Calculated properties

[transition-state theory on ωB97M-V//r²SCAN+rVV10] methylated amorphous SiO2 with 2.8 × 10¹⁴ Si-CH3/cm² and 1.4 × 10¹⁴ OH/cm² (SiOCH model), reaction [C4H10O3Si]H* + Ru(EtCp)2 → [C4H10O3Si]Ru(EtCp)* + EtCpH (Ru(EtCp)2 = bis(ethylcyclopentadienyl)ruthenium) at a full inhibitor layer of butyltrihydroxysilane (bound by Si(nBu)(OH)3 → SiC4H11O3* + H*; 2.8 per nm²), less one molecule per cell,, 1.45 nm² cell, gas at 10 Pa (remark: not checked against measurements; an unconfirmed saddle; one patch of a glass that a learned potential made; the separated products may be too high; the slab may have a lower form; with estimated vibrations): lg(r_net / s⁻¹) per site, competing pathways excluded, T = 150 °C = -15.3, lg(r_net / s⁻¹) per site, competing pathways excluded, T = 250 °C = -11.6, lg(r_net / s⁻¹) per site, competing pathways excluded, T = 350 °C = -9.6